DFT results

CsRbHfCl4Br2 in I-4m2, no. 119 was studied in LDA (remark: doubtful: the cell and its end members may not have kept one structure), where its ΔE_mix vs. I4/mmm Rb2HfCl4Br2 and I4/mmm Cs2HfCl4Br2 equals 2.059 meV atom⁻¹.